{"compound": "hydroxylated monoclinic HfO₂(1̄11) surface (2.3 terminal OH/nm², 2.3 bridging OH/nm²)", "system": "Hf atom (bonded to 4 N and C, and to 2 O of the surface) of intact adsorbed Hf(NEtMe)4, adsorbed at an areal density of 0.76/nm²", "method": "r2SCAN+rVV10", "Hf-N bond length (min) [Å]": 2.11, "maximum Hf–N bond length [Å]": 2.37, "Hf–C bond length [Å]": 2.65, "shortest Hf(adsorbate)–O(surface) bond length [Å]": 2.15, "max. Hf-O bond length (adsorbate-substrate) [Å]": 2.28, "height z (z = 0 at the top heavy atom of the adsorbate-free surface) [Å]": 1.1}
{"compound": "TiSi₂(001) (Strukturbericht C54, clean surface)", "system": "Hf atom (bonded to 3 N and 2 C, and to 2 Si of the surface) of intact adsorbed HfCp(NMe2)3, adsorbed at an areal density of 0.64/nm²", "method": "r2SCAN+rVV10", "remark": "the thin slab distorts; the surface is metastable, as it has a lower form; partly dissociated, with a bond stretched by over 18%", "Hf-N bond length (min) [Å]": 2.10, "maximum Hf–N bond length [Å]": 2.30, "Hf-C bond length (min) [Å]": 2.54, "maximum Hf–C bond length [Å]": 2.58, "shortest Hf(adsorbate)–Si(surface) bond length [Å]": 2.78, "max. Hf-Si bond length (adsorbate-substrate) [Å]": 2.95}
{"compound": "α-cristobalite SiO2(101) with 4.9 single silanols per nm²", "system": "Hf atom (in C7H13HfN2; bonded to 2 N and 5 C, and to O of the surface) of the adsorbed product of the step O-Hf(C5H5)(NMe2)2* + NH3 → O-Hf(C5H5)(NH2)(NMe2)* + HNMe2 (earlier: HfCp(NMe2)3 binds at O-H and loses NMe2 as HNMe2), coverage 0.61 per nm²", "method": "r2SCAN+rVV10", "remark": "the product may have lower forms", "Hf-N bond length (min) [Å]": 2.03, "maximum Hf–N bond length [Å]": 2.06, "Hf-C bond length (min) [Å]": 2.47, "maximum Hf–C bond length [Å]": 2.55, "hafnium–oxygen bond distance to the surface [Å]": 1.95, "height z (z = 0 at the top heavy atom of the adsorbate-free surface) [Å]": 1.5}
{"compound": "bare (0001)-oriented β-Si₃N₄ surface", "system": "Hf atom (in C9H24HfN3; bonded to 3 N, H and 2 C, and to N of the surface) of the adsorbed product of the step Hf(NEtMe)4 → Hf(NEtMe)3* + NEtMe*, adsorbed at an areal density of 0.67/nm²", "method": "r2SCAN+rVV10", "remark": "the surface is metastable, as it has a lower form; the product may have lower forms", "Hf-N bond length (min) [Å]": 2.02, "maximum Hf–N bond length [Å]": 2.28, "Hf–H bond length [Å]": 2.24, "Hf-C bond length (min) [Å]": 2.39, "maximum Hf–C bond length [Å]": 2.57, "hafnium–nitrogen bond distance to the surface [Å]": 1.98}
{"compound": "(110) surface of molybdenum with a 2×1 superstructure of oxygen in threefold hollows at half-monolayer coverage", "system": "Hf atom (in C9H17HfN2; bonded to 2 N and 5 C, and to 2 O of the surface) of reacted HfCp(NMe2)3 (split into C9H17HfN2 (on Mo and O) and C2H6N (on Mo)), adsorbed at an areal density of 0.89/nm²", "method": "r2SCAN+rVV10", "remark": "other products may be lower", "Hf-N bond length (min) [Å]": 2.07, "maximum Hf–N bond length [Å]": 2.23, "Hf-C bond length (min) [Å]": 2.50, "maximum Hf–C bond length [Å]": 2.61, "shortest Hf(adsorbate)–O(surface) bond length [Å]": 2.13, "max. Hf-O bond length (adsorbate-substrate) [Å]": 2.19}
{"compound": "silicon (100) surface (2×1) whose dimers each carry one hydrogen atom and one NH₂ group, with all the groups on the same side of the row", "system": "Hf atom (in C9H24HfN3; bonded to 3 N, and to 2 N of the surface) of the adsorbed product of the step N-H* + Hf(NEtMe)4 → N-Hf(NEtMe)3* + HNEtMe, adsorbed at an areal density of 0.85/nm²", "method": "r2SCAN+rVV10", "remark": "the product may have lower forms", "Hf-N bond length (min) [Å]": 2.04, "maximum Hf–N bond length [Å]": 2.07, "shortest Hf(adsorbate)–N(surface) bond length [Å]": 2.12, "max. Hf-N bond length (adsorbate-substrate) [Å]": 2.50, "height z (z = 0 at the top heavy atom of the adsorbate-free surface) [Å]": 1.5}
{"compound": "amorphous InGaZnO₄ with 6.9 OH groups/nm²", "system": "Hf atom (bonded to 4 N, and to O of the surface) of intact adsorbed Hf(NMe2)4, adsorbed at an areal density of 0.86/nm²", "method": "r2SCAN+rVV10", "remark": "one small patch, and a learned potential made the glass; the surface is metastable, as it has a lower form", "Hf-N bond length (min) [Å]": 2.02, "maximum Hf–N bond length [Å]": 2.26, "hafnium–oxygen bond distance to the surface [Å]": 2.16, "height z (z = 0 at the top heavy atom of the adsorbate-free surface) [Å]": 1.1}
{"compound": "hydroxylated bixbyite In₂O₃(111) substrate with 3.4 × 10¹⁴ bridging OH groups/cm²", "system": "Hf atom (in C9H24HfN3; bonded to 3 N, and to 2 O of the surface) of the adsorbed product of the step O-H* + Hf(NEtMe)4 → O-Hf(NEtMe)3* + HNEtMe, adsorbed at an areal density of 0.56/nm²", "method": "r2SCAN+rVV10", "remark": "the product may have lower forms", "Hf-N bond length (min) [Å]": 2.06, "maximum Hf–N bond length [Å]": 2.20, "shortest Hf(adsorbate)–O(surface) bond length [Å]": 1.91, "max. Hf-O bond length (adsorbate-substrate) [Å]": 2.24, "height z (z = 0 at the top heavy atom of the adsorbate-free surface) [Å]": 1.5}